Calculated properties

W3Se6S4 (C2), (100) facet / r2SCAN+rVV10 / surface formation energy 1.41 J m-2
FrK2As (P-3m1), (0001) facet / r²SCAN / surface formation energy 0.07 J m-2
Zn3TeSe2 (Imm2), (312) facet / r2SCAN+rVV10 / surface formation energy 0.50 J m-2
ordered Sn0.5Ge0.5 (C2/m), (310) facet / r²SCAN / surface formation energy 0.86 J m-2
MnFe6Si (Cmmm), (011) facet / r²SCAN / surface formation energy 2.30 J m-2
Mn3Pd (P63/mmc), (10-10) facet / r²SCAN / surface formation energy 1.51 J m-2
Ag2(NO3)F (P-6m2), (30-31) facet / r²SCAN (remark: perhaps lowered by a distortion) / surface formation energy 0.08 J m-2
NaSbN2 (I-42d), (100) facet / r²SCAN (remark: may be polar) / surface formation energy 1.21 J m-2
Hf3P4 (I-43d), (310) facet / r²SCAN / surface formation energy 1.09 J m-2
Na2NiAlO4 (Imma), (001) surface / r²SCAN / surface formation energy 0.82 J m-2
Rb2Se2O7 (P1), (01-1) facet / r²SCAN / surface formation energy 0.17 J m-2
La2SbTe2 (Ibam), (130) surface / r2SCAN+rVV10 / surface formation energy 0.59 J m-2
HfNi3H (Pm-3m), (111) surface / r²SCAN / surface formation energy 0.48 J m-2
Cu3HgS8 (C2/m), (111) surface / r2SCAN+rVV10 / surface formation energy 0.52 J m-2
Ni3SnN (Pm-3m), (310) surface, no spin / r²SCAN / surface formation energy 0.78 J m-2
CoPd2CuGe2 (Pmn21), (011) facet, no spin / r²SCAN / surface formation energy 1.36 J m-2